Calculated properties

| crystal | symmetry | system | theory | remark | Fermi contact hyperfine parameter a of ¹¹⁵In [MHz] | ¹¹⁵In anisotropic HF coupling A_aniso (A∥ = A_iso + 2A_aniso) [MHz] |
|---|---|---|---|---|---|---|
| InGaZnO4 | P2/m | vacancy–Sn complex (VIn–SnIn), Ga and Zn ordered in rows, charge -1, spin 1/2, on the In site with 6 O at a mean 2.19 Å and the In site with 6 O at a mean 2.19 Å, about C1 symmetry, nucleus: In with 6 O at 2.14 to 2.22 Å, 5.07 Å from the atom with the most spin | r2SCAN on HSE06 geometries | the isotropic part lacks core polarization | -6.16 | 0.25 |
| cubic In2O3 | - | H–vacancy complex (H(i)–v(In)), charge -1, spin 1/2, on the In site with 6 O at a mean 2.19 Å, about C1 symmetry, nucleus: In with 6 O at 2.06 to 2.29 Å, 2.29 Å from the atom with the most spin | r2SCAN on HSE06 geometries | this charge is never the stable one; the isotropic part lacks core polarization | -58.8 | -2.20 |
| InP | - | In vacancy defect (VIn), charge 0, spin 1/2, about Cs symmetry, nucleus: In with 3 P at 2.59 to 2.70 Å and 1 In at 3.09 Å, 3.65 Å from the atom with the most spin, mean of 2 alike | HSE06 hybrid DFT | a lower, rearranged state exists; the state is in doubt; the isotropic part lacks core polarization | 480 | 20.4 |